formula & case & method & average zinc–chlorine bond length [angstrom] & average Zn–OH bond length [angstrom] & mean Zn–O(water) bond distance [angstrom] & number of hydrogen bonds accepted from the solute by outer-shell water molecules & number of H-bonds accepted by the solute from the outer waters \\
\hline
aqueous [ZnCl2(OH)(H2O)]⁻ & tetrahedral, singlet & B3LYP-D4/C-PCM with 12 explicit outer waters & 2.314 & 1.942 & 2.061 & 3 & 6 \\